Within PBEsol (partly with r2SCAN force constants) + T-matrix, Fe at an interstitial site in wurtzite AlN (neutral, 2 unpaired electrons) (remark: not checked against measurements; leaves out scattering by the defect's spin or reorientation) is found to have a lowest resonant phonon-scattering frequency (sharp or broad, from the scattering phase shifts) of 3.4 THz.

Co on the In site in rhombohedral ZnInGaO4 (zinc indium gallium oxide) (R3m) (ordered model, neutral) was studied in PBEsol (partly with r2SCAN force constants) + T-matrix (remark: not checked against measurements; the real, disordered material conducts heat much less well), where its lowest resonant phonon-scattering frequency (sharp or broad, from the scattering phase shifts) equals 4.0 THz.

Rh on the C site in 4H-SiC (P63mc) (4H polytype, quasi-cubic (k) C site, charge -1, Rh relaxed off the site) was studied in PBEsol (partly with r2SCAN force constants) + T-matrix (remark: not checked against measurements; the defect's scattering is probably a little low; a charged defect's resonance can depend on the cell's size; from a small supercell, whose images affect the defect strongly), where its lowest resonant phonon-scattering frequency (sharp or broad, from the scattering phase shifts) equals 4.2 THz.

Zn at an interstitial site in ZB GaAs (charge +2) was studied in PBEsol (partly with r2SCAN force constants) + T-matrix (remark: not checked against measurements; the defect's scattering is probably a little low; a charged defect's resonance can depend on the cell's size), where its lowest resonant phonon-scattering frequency (sharp or broad, from the scattering phase shifts) equals 3.2 THz.

Within r2SCAN + T-matrix, Ca on Ge's site in diamond-cubic Ge (Fd-3m) (charge -2, Ca relaxed off the site, like an interstitial beside a vacancy) (remark: not checked against measurements) is found to have a lowest resonant phonon-scattering frequency (sharp or broad, from the scattering phase shifts) of 1.5 THz.

Ru on the In site in zinc blende InP (charge +1) was studied in PBEsol (partly with r2SCAN force constants) + T-matrix (remark: not checked against measurements; the defect's scattering is probably a little low; a charged defect's resonance can depend on the cell's size; from a small supercell, whose images affect the defect strongly), where its lowest resonant phonon-scattering frequency (sharp or broad, from the scattering phase shifts) equals 2.2 THz.

Within r2SCAN + T-matrix, Sb on the Zr site in monoclinic ZrO2 (charge +1) (remark: not checked against measurements; the defect's scattering is probably a little low; a charged defect's resonance can depend on the cell's size; the host's anharmonic force constants fit less well than usual) is found to have a lowest resonant phonon-scattering frequency (sharp or broad, from the scattering phase shifts) of 2.3 THz.

Within PBEsol (partly with r2SCAN force constants) + T-matrix, Ti on the B site in cubic BN (F-43m) (charge +1) (remark: not checked against measurements; the defect's scattering is probably a little low; a charged defect's resonance can depend on the cell's size; from a small supercell, whose images affect the defect strongly) is found to have a lowest resonant phonon-scattering frequency (sharp or broad, from the scattering phase shifts) of 6.5 THz.

Within r2SCAN + T-matrix, Zn at an interstitial site in zinc blende Ge0.5Si0.5 (F-43m) (ordered model, neutral) (remark: not checked against measurements; the real, disordered material conducts heat much less well) is found to have a lowest resonant phonon-scattering frequency (sharp or broad, from the scattering phase shifts) of 2.3 THz.

C at an interstitial site in alpha-Al2O3 (R-3c) (charge -2) was studied in HSE06 (partly with r2SCAN force constants) + T-matrix (remark: not checked against measurements; the defect's scattering is probably a little low; a charged defect's resonance can depend on the cell's size), where its lowest resonant phonon-scattering frequency (sharp or broad, from the scattering phase shifts) equals 3.9 THz.

Within PBEsol (partly with r2SCAN force constants) + T-matrix, In on a lattice site in diamond cubic Si (charge -1) (remark: not checked against measurements) is found to have a lowest resonant phonon-scattering frequency (sharp or broad, from the scattering phase shifts) of 2.2 THz.

Within r2SCAN + T-matrix, Cl on the O site in β-Ga2O3 (threefold (two octahedral Ga neighbors) O site, charge +1) (remark: not checked against measurements; the defect's scattering is probably a little low; a charged defect's resonance can depend on the cell's size) is found to have a lowest resonant phonon-scattering frequency (sharp or broad, from the scattering phase shifts) of 3.1 THz.

Within r2SCAN + T-matrix, P on Mg's site in MgO (Fm-3m) (charge +1) (remark: not checked against measurements; the defect's scattering is probably a little low; a charged defect's resonance can depend on the cell's size) is found to have a lowest resonant phonon-scattering frequency (sharp or broad, from the scattering phase shifts) of 6.3 THz.

Within r2SCAN + T-matrix, Se on a lattice site in diamond (C) (charge +2) (remark: not checked against measurements) is found to have a lowest resonant phonon-scattering frequency (sharp or broad, from the scattering phase shifts) of 9.1 THz.

W on the B site in zinc blende BP (F-43m) (neutral, 1 unpaired electron) was studied in HSE06 (partly with r2SCAN force constants) + T-matrix (remark: not checked against measurements; leaves out scattering by the defect's spin or reorientation; rough, as its electronic state depends on the k-points; the force constants are rough), where its lowest resonant phonon-scattering frequency (sharp or broad, from the scattering phase shifts) equals 3.0 THz.

Mo on the Ga site in alpha-GaN (charge +1, 2 unpaired electrons) was studied in r2SCAN + T-matrix (remark: not checked against measurements; the defect's scattering is probably a little low; a charged defect's resonance can depend on the cell's size; leaves out scattering by the defect's spin or reorientation), where its lowest resonant phonon-scattering frequency (sharp or broad, from the scattering phase shifts) equals 3.3 THz.

Within r2SCAN + T-matrix, interstitial Zn in zinc-blende GaSb (F-43m) (neutral) (remark: not checked against measurements) is found to have a lowest resonant phonon-scattering frequency (sharp or broad, from the scattering phase shifts) of 1.3 THz.

Within PBEsol (partly with r2SCAN force constants) + T-matrix, Se on the O site in wurtzite ZnO (P63mc) (neutral) (remark: not checked against measurements) is found to have a lowest resonant phonon-scattering frequency (sharp or broad, from the scattering phase shifts) of 2.1 THz.

Within r2SCAN + T-matrix, Sb on P's site in zinc-blende AlP (F-43m) (neutral) (remark: not checked against measurements) is found to have a lowest resonant phonon-scattering frequency (sharp or broad, from the scattering phase shifts) of 2.6 THz.

Within r2SCAN + T-matrix, Pt at an interstitial site in beta-Si3N4 (P63/m) (neutral) (remark: not checked against measurements; the change in the bonds probably reaches beyond the atoms calculated; this method makes the pure crystal's conductivity far too high) is found to have a lowest resonant phonon-scattering frequency (sharp or broad, from the scattering phase shifts) of 1.4 THz.